* LaAlBi2 (space group P6/mmm, no. 191): MACE-MPA-0 (machine-learned potential) (remark: without LO-TO splitting) highest Γ-point phonon frequency 357 cm-1